Calculated properties

compound; system; theory; remark; W 4f7/2 core-level binding energy (CLBE, Fermi-level reference, aligned to one measured peak) [eV]; ΔBE(W 4f7/2) vs. the substrate peak [eV]
O-covered W(110) (0.50 ML, threefold sites, 2×1); "surface W atom (bonded to 2 O and 10 W, and to F of the adsorbate; 1.2 Å below the adsorbate-free surface's top heavy atom) beside reacted MoF6 (split into F5Mo (on O and W) and F (on W)), areal coverage of 0.88 per square nanometer"; PBEsol ΔSCF on r2SCAN+rVV10 geometries; "its lab check passed, but had no case like this; other products may be lower"; 31.79; 0.40